Within r2SCAN+D4, AsCaO₈PSr₂ [R3m, no. 160] (remark: doubtful: it includes the strain energy of another functional's geometry) is found to have a mixing energy relative to Sr₂CaP₂O₈ and Sr₂CaAs₂O₈ in the R-3m structure of 9.857 meV/atom.